DFT results

crystal	space group	method	heat of formation [eV/atom]
CaSi4C4	R-3m	DFT (r2SCAN)	-0.2